Computed values

We ran PBEsol on GeSiO<sub>4</sub> in P-42<sub>1</sub>m ((100) biaxial strain, ε<sub>∥</sub> = +1.6%, ε<sub>⊥</sub> = 0) (remark: without LO-TO splitting) and found that its highest optical phonon frequency at Γ is 836 cm-1.
We ran WC on Fe6GaGe in P4/mmm and found that its average volume per atom is 11.6 A^3/atom.